Task: estimate the r2SCAN meta-GGA result for IrScSi3 (I4mm, No. 107).
Answer: computed Eg (with SOC) 0.00 eV

Task: estimate the r2SCAN+rVV10 result for SbTe2 (Cmce, No. 64).
Answer: computed Eg (with SOC) 0.00 eV

Task: estimate the r2SCAN meta-GGA result for Cu3Au2Ga2 (C2/m).
Answer: computed Eg (with SOC) 0.00 eV

Q: What does r2SCAN meta-GGA give for Al3AuMg3Si2 (P-62m, No. 189)?
A: The computed Eg (with SOC) is 0.00 eV.

Q: What does r2SCAN meta-GGA give for Hf3Cu2Al4 (C2/m)?
A: The computed Eg (with SOC) is 0.00 eV.

Task: estimate the r2SCAN meta-GGA result for ScMgAu (P-62m).
Answer: computed Eg (with SOC) 0.00 eV

Q: What does r2SCAN meta-GGA give for Sn2PdSr (Cmcm, No. 63)?
A: The computed Eg (with SOC) is 0.00 eV.

Q: What does r2SCAN meta-GGA give for Cu4CaSb2 (R-3m, No. 166)?
A: The computed Eg (with SOC) is 0.00 eV.

Q: What does HSE06 hybrid DFT give for Bi3OTe3 (P63/m, No. 176)?
A: The computed Eg (with SOC) is 0.00 eV.

Task: estimate the r2SCAN meta-GGA result for Ca2Ir3Si (R-3m).
Answer: computed Eg (with SOC) 0.00 eV

Q: What does r2SCAN meta-GGA give for InCuPt14 (Amm2, No. 38)?
A: The computed Eg (with SOC) is 0.00 eV.

Task: estimate the r2SCAN meta-GGA result for Ir5MnTi4 (P4/mmm, No. 123).
Answer: computed Eg (with SOC) 0.00 eV